Computed values

At the DFT-r2SCAN level, Tc2KCs3O8 (space group C2/m, #12) shows a computed direct band gap of 0.16 eV.

According to DFT-HSE06, InAu2SbSe4 (space group P1, #1) has a computed direct band gap of 1.68 eV, a computed electronic band gap Eg with SOC included of 1.20 eV and a computed direct gap Eg,dir with spin-orbit coupling included of 1.62 eV.

According to DFT-HSE06, EuCa3N2I2 (space group Pm, #6) has a computed direct band gap of 1.70 eV.

At the DFT-HSE06 level, SrLaFeVO6 (space group P1) shows a computed direct band gap of 2.41 eV.

At the DFT-r2SCAN level, Fr3NdSb2O6 (space group P-3m1) (remark: 4f levels left out) shows a computed direct band gap of 3.29 eV, a computed electronic band gap Eg with SOC included of 3.23 eV and a computed direct gap Eg,dir with spin-orbit coupling included of 3.23 eV.

At the DFT-HSE06 level, Na3La2SmS6 (space group C2/m) (remark: 4f levels left out) shows a computed direct band gap of 3.47 eV.

According to DFT-HSE06, TlGaP2S7 (space group C2) has a computed direct band gap of 3.00 eV, a computed electronic band gap Eg with SOC included of 2.83 eV and a computed direct gap Eg,dir with spin-orbit coupling included of 2.96 eV.

According to r2SCAN+U, MgNiSiO4 (space group Pnma) has a computed direct band gap of 4.04 eV.

At the DFT-HSE06 level, RbKGeBr4 (space group I4mm) shows a computed direct band gap of 1.54 eV and a computed electronic band gap Eg with SOC included of 1.47 eV.

At the DFT-HSE06 level, ordered Ba0.5Sr0.5As (space group P-62m, #189) shows a computed direct band gap of 1.20 eV and a computed electronic band gap Eg with SOC included of 0.58 eV.

According to DFT-r2SCAN, DyPm3O6 (space group R-3, #148) (remark: 4f levels left out) has a computed direct band gap of 4.49 eV.

At the DFT-HSE06 level, Eu2MgSi2O7 (space group P-421m) shows a computed direct band gap of 2.25 eV.

According to DFT-HSE06, FeCO5 (space group P1, #1) has a computed direct band gap of 2.99 eV.

According to r2SCAN+rVV10, Cs2TlAs (space group Amm2) has a computed direct band gap of 0.44 eV and a computed electronic band gap Eg with SOC included of 0.36 eV.

At the r2SCAN+rVV10 level, C11H15N3O4S (space group P-1, #2) shows a computed direct band gap of 2.41 eV.

At the r2SCAN+rVV10 level, KHg2InS4 (space group I222) shows a computed direct band gap of 2.21 eV and a computed electronic band gap Eg with SOC included of 1.93 eV.